According to DFT (LDA), a Nb dopant on a Hf site in HfZn2O4 in Pbam, orthorhombic (1 of 4 replaced) (remark: doubtful: it includes the strain energy of another functional's geometry) has a substitutional energy of 3.33 eV. At the r2SCAN+rVV10 level, As substituting for Ge (9-fold site) in Sc3Ni4Ge4 in Immm (1 in 12) shows a substitutional energy of -0.79 eV. At the MACE-MPA-0 (machine-learned potential) level, O substituting for N (next to 1 Hf and 5 Ti) in HfZr2Ti5N4 in Pmm2 (1 in 12) shows a substitutional energy of -1.69 eV. At the PET-MAD-S 1.6 (machine-learned potential) level, an Au dopant on an Ag site in Zn3AgBa2 in Fmmm, orthorhombic (1 of 4 replaced) shows a substitutional energy of -0.94 eV. At the DFT-HSE06 level, a Si dopant on an Al site (5-fold site) in Al3Zn4MgCa2 in C222, orthorhombic (1 of 9 replaced) (remark: doubtful: it includes the strain energy of another functional's geometry) shows a substitutional energy of -0.33 eV. At the PET-OMAD-S+D3(BJ) (machine-learned potential) level, an Ag dopant on a Cd site (site 4 of 4) in ordered Cd0.8Zn0.2S0.8Se0.2 in Imm2, orthorhombic (1 of 12 replaced) shows a substitutional energy of 1.77 eV. According to DFT-r2SCAN, a Ni dopant on an Al site (site 1 of 2) in Al3Pt12W in P4/mmm, tetragonal (1 of 6 replaced) has a substitutional energy of 2.86 eV. At the DFT-r2SCAN level, a Ru dopant on a Si site in CrB-type ScSi (1 of 14 replaced) shows a substitutional energy of 1.23 eV.